With r2SCAN+rVV10, we obtain for HfTiNb$_{2}$Si$_{4}$ [Pmmm, no. 47] a calculated band gap of 0.00 eV.

With r²SCAN, we obtain for Ge-III a calculated band gap of 0.73 eV.

Calculations on VPt3SSe7 [P3m1] with r2SCAN+D3(BJ)-ATM yield a calculated band gap of 0.00 eV.

With GGA-PBEsol, we obtain for an isolated sheet of MoS$_{2}$ a mean in-plane Young's modulus of the sheet of 134.2 N/m.